Computed values

RPBE predicts that a single Cu adatom at an A-type step on Cu(111) with Si in every other edge site (remark: the added element's arrangement is assumed) has an adatom energy at the step bottom relative to the terrace of -0.590 eV.